Q: What does HSE06 give for As-site C in monoclinic Ti2Ir2BiAs (Pm) (Wyckoff site 1a, x = 0.99, y = 0, z = 0.51)?
A: The transition level above valence band (+1/0) is 0.21 eV, the transition level below conduction band (+1/0) is 1.03 eV, the transition level above valence band (0/-1) is 0.30 eV and the transition level below conduction band (0/-1) is 0.94 eV.

Task: estimate the HSE06 result for a Si vacancy in 27R-SiC (R3m) (Wyckoff site 3a, x = 0, y = 0, z = 0.44).
Answer: transition level above valence band (+2/+1) 1.30 eV, transition level below conduction band (+2/+1) 1.62 eV, transition level above valence band (-1/-2) 2.43 eV and transition level below conduction band (-1/-2) 0.49 eV

Task: estimate the HSE06 result for a Ca interstitial in trigonal CaMg2Bi2 (P-3m1) (remark: further charges may be stable).
Answer: transition level above valence band (+2/+1) 1.10 eV, transition level below conduction band (+2/+1) 0.02 eV, transition level above valence band (+1/0) 1.12 eV and transition level below conduction band (+1/0) 0.00 eV

Q: What does r2SCAN+rVV10 with HSE06 band edges give for antisite Se on the Ge sublattice in trigonal Ge3TeSe2 (P3m1) (Wyck. 1b, frac. coords. 1/3 2/3 0.32) (remark: further charges may be stable)?
A: The transition level above valence band (0/-2) is 0.14 eV and the transition level below conduction band (0/-2) is 0.55 eV.